Task: estimate the DFT-HSE06 result for a near-interface V_O–H complex for SiO2 on Si0.75Ge0.25(001) pseudomorphically strained to Si (5.6 Å into the a-SiO2 from interface 1) (remark: one site in one model; shallow levels aren't counted).
Answer: lowest-energy charge state with the Fermi level at the Si0.75Ge0.25 valence band edge 1 e and charge state with the lowest formation energy for EF at the CBM of Si0.75Ge0.25 0.00 e